First-principles data

| Formula | Symmetry | System | Theory | Bader charge of the Sr atom (defect charge +1) [e] | Bader charge of the Sr atom (defect charge 0) [e] | Bader charge of the Sr atom (defect charge -1) [e] |
|---|---|---|---|---|---|---|
| zinc-blende GaP | F-43m | substitutional Sr impurity at the Ga site (Sr(Ga)) | r2SCAN | 1.42 | 1.38 | 1.38 |